First-principles data

DFT-r2SCAN predicts that Te₃Y₂ (space group No. 70) has a r2SCAN high-frequency relative permittivity of 8.00.
vdW-DF3-opt2 predicts that Ba4O3 (space group R-3m) has a volumetric mass density of 5.54 g/cm3, a decomposition energy ΔEd (compound minus competing phases) of 43 meV/atom and a density of states at the Fermi level of 0.43 per eV per atom.
r2SCAN+DMFT at 600 K with a fixed double counting, paramagnetic, from the conductivity under 0.5 eV gives Fe₃MnNb₂ (space group No. 194) a DMFT plasma frequency from the optical conductivity below 0.5 eV of 4.87 eV.
Boltzmann equation in r2SCAN+rVV10 predicts that In₂PSb (space group No. 122) has a Wigner coherence term as a fraction of the total lattice thermal conductivity at 300 K (r2SCAN, Boltzmann transport) of 0.90 %, a r2SCAN+rVV10 anisotropy ratio (max/min) of the lattice thermal conductivity at 300 K of 1.06, a lattice thermal conductivity along the least conductive direction at 300 K (dispersion-corrected r2SCAN) of 12.81 W/m·K, a mean relative phonon linewidth at 300 K (dispersion-corrected r2SCAN) of 0.7 % and a lattice thermal conductivity (κxx + κyy + κzz)/3 at 300 K (r2SCAN, BTE) of 13.32 W/m·K.